Simulation summary

1. alpha-Al2O3 (R-3c), silicon atom occupying an aluminum lattice site neighboring an yttrium atom occupying an aluminum lattice site, most stable geometry for each charge state: DFT-HSE06 (remark: not checked against measurements) change in defect formation energy at -1.5% volumetric strain under hydrostatic deformation, charge state -1, Fermi level at the VBM 575 meV, change in defect formation energy at +1.5% volumetric strain under hydrostatic deformation, charge state -1, Fermi level at the VBM -565 meV, change in defect formation energy at -2% biaxial strain in the (001) plane for charge state -1, with the Fermi level at the VBM 1228 meV, change in defect formation energy at +2% biaxial strain in the (001) plane for charge state -1, with the Fermi level at the VBM -1410 meV, formation energy change ΔE_form at the VBM for defect charge -1 (uniaxial stress ∥ [100], -1% strain) 210 meV, formation energy change ΔE_form at the VBM for defect charge -1 (uniaxial stress ∥ [100], +1% strain) -252 meV
2. 4H-SiC, magnesium atom occupying a silicon lattice site neighboring a carbon self-interstitial, most stable geometry for each charge state: DFT-HSE06 (remark: not checked against measurements) hydrostatic strain-induced shift in formation energy for charge state q = 0 at ΔV/V = -1.5% 379 meV, hydrostatic strain-induced shift in formation energy for charge state q = 0 at ΔV/V = +1.5% -374 meV, ΔE_form (+2% biaxial strain, (001) plane, q = 0) -958 meV, formation enthalpy change of the defect in charge state 0 with uniaxial loading along [100] to -1% strain, preferred orientation 113 meV, formation enthalpy change of the defect in charge state 0 with uniaxial loading along [100] to +1% strain, preferred orientation -301 meV
3. alpha-quartz SiO2, fluorine atom occupying an oxygen lattice site neighboring a germanium atom occupying a silicon lattice site, most stable geometry for each charge state: DFT-HSE06 (remark: not checked against measurements) change in defect formation energy at -1.5% volumetric strain under hydrostatic deformation, charge state -1, Fermi level at the VBM 16 meV, change in defect formation energy at +1.5% volumetric strain under hydrostatic deformation, charge state -1, Fermi level at the VBM -14 meV, change in defect formation energy at -2% biaxial strain in the (001) plane for charge state -1, with the Fermi level at the VBM 51 meV, change in defect formation energy at +2% biaxial strain in the (001) plane for charge state -1, with the Fermi level at the VBM -42 meV, formation energy at -1% strain under [100] uniaxial stress relative to the unstrained crystal, charge state -1, energetically most favourable orientation, Fermi level at the valence band maximum -4 meV, formation energy at +1% strain under [100] uniaxial stress relative to the unstrained crystal, charge state -1, energetically most favourable orientation, Fermi level at the valence band maximum -35 meV
4. Ta (Im-3m), hafnium on a lattice site: DFT-PBEsol (remark: this method missed its lab check) change in defect formation energy at -1.5% volumetric strain under hydrostatic deformation 59 meV, change in defect formation energy at +1.5% volumetric strain under hydrostatic deformation -60 meV, change in defect formation energy at -2% biaxial strain in the (110) plane 73 meV, change in defect formation energy at +2% biaxial strain in the (110) plane -79 meV, formation energy change ΔE_form (uniaxial stress ∥ [100], -1% strain) 10 meV, formation energy change ΔE_form (uniaxial stress ∥ [100], +1% strain) -11 meV
5. α-quartz GeO2, aluminum atom occupying a germanium lattice site neighboring a phosphorus atom occupying a germanium lattice site, most stable geometry for each charge state: DFT-HSE06 (remark: not checked against measurements) hydrostatic strain-induced shift in formation energy for charge state q = 0 at ΔV/V = -1.5% -18 meV, hydrostatic strain-induced shift in formation energy for charge state q = 0 at ΔV/V = +1.5% 16 meV, ΔE_form (-2% biaxial strain, (001) plane, q = 0) -14 meV, ΔE_form (+2% biaxial strain, (001) plane, q = 0) 10 meV, formation enthalpy change of the defect in charge state 0 with uniaxial loading along [100] to -1% strain, preferred orientation -18 meV, formation enthalpy change of the defect in charge state 0 with uniaxial loading along [100] to +1% strain, preferred orientation -15 meV
6. GaN (gallium nitride), arsenic atom occupying a nitrogen lattice site neighboring a gallium self-interstitial, most stable geometry for each charge state: DFT-HSE06 (remark: not checked against measurements) change in defect formation energy at -1.5% volumetric strain under hydrostatic deformation, charge state +1, Fermi level at the VBM 712 meV, change in defect formation energy at +1.5% volumetric strain under hydrostatic deformation, charge state +1, Fermi level at the VBM -692 meV, change in defect formation energy at -2% biaxial strain in the (001) plane for charge state +1, with the Fermi level at the VBM 1594 meV, change in defect formation energy at +2% biaxial strain in the (001) plane for charge state +1, with the Fermi level at the VBM -1383 meV, formation energy at -1% strain under [100] uniaxial stress relative to the unstrained crystal, charge state +1, energetically most favourable orientation, Fermi level at the valence band maximum 207 meV, formation energy at +1% strain under [100] uniaxial stress relative to the unstrained crystal, charge state +1, energetically most favourable orientation, Fermi level at the valence band maximum -282 meV
7. HfSiO4 (I41/amd), vanadium atom occupying a hafnium lattice site, most stable geometry for each charge state: DFT-HSE06 (remark: the supercell may bias an open shell's anisotropy; not checked against measurements) change in defect formation energy at -1.5% volumetric strain under hydrostatic deformation, charge state -1, Fermi level at the VBM -52 meV, change in defect formation energy at +1.5% volumetric strain under hydrostatic deformation, charge state -1, Fermi level at the VBM 37 meV, change in defect formation energy at -2% biaxial strain in the (001) plane for charge state -1, with the Fermi level at the VBM -194 meV, change in defect formation energy at +2% biaxial strain in the (001) plane for charge state -1, with the Fermi level at the VBM 72 meV, formation energy at -1% strain under [100] uniaxial stress relative to the unstrained crystal, charge state -1, energetically most favourable orientation, Fermi level at the valence band maximum -62 meV, formation energy at +1% strain under [100] uniaxial stress relative to the unstrained crystal, charge state -1, energetically most favourable orientation, Fermi level at the valence band maximum 5 meV
8. GaAs (gallium arsenide), arsenic-on-gallium antisite neighboring a copper atom occupying a gallium lattice site, most stable geometry for each charge state: DFT-HSE06 change in defect formation energy at -1.5% volumetric strain under hydrostatic deformation, charge state +1, Fermi level at the VBM -8 meV, change in defect formation energy at +1.5% volumetric strain under hydrostatic deformation, charge state +1, Fermi level at the VBM 6 meV, change in defect formation energy at -2% biaxial strain in the (001) plane, most favorable orientation, charge state +1, Fermi level at the VBM -15 meV, formation energy at -1% strain under [110] uniaxial stress relative to the unstrained crystal, charge state +1, energetically most favourable orientation, Fermi level at the valence band maximum 3 meV, formation energy at +1% strain under [110] uniaxial stress relative to the unstrained crystal, charge state +1, energetically most favourable orientation, Fermi level at the valence band maximum 18 meV